Li2PoO4 [P4122], interstitial Cu
functional: r²SCAN
remark: may include the filling of a band
interstitial copper binding energy: 0.78 eV

Al5Hg2Rb8Te16V [P-42m], Cu_i defect
functional: r2SCAN+rVV10
interstitial copper binding energy: -0.04 eV
lattice volume expansion due to a single copper interstitial: 5.7 Å3
Δμ_tot of the cell upon incorporation of a single Cu atom: 1 μ_B